[r2SCAN+rVV10] HgMnBr4 in R-3m, #166: magnetic moment = 0.83 μB/atom
[r2SCAN meta-GGA] CmRu2Si2 in I4/mmm, #139: density = 9.93 g/cm³, energy above competing phases = -160 meV/atom, cohesive energy = 6.04 eV/atom, states at Fermi level = 0.46 per eV per atom